Simulation summary

MgCrF5 (C2/c, No. 15) / HSE06 / mean distance from the Mg site to its 7 nearest neighbours: 2.136 Å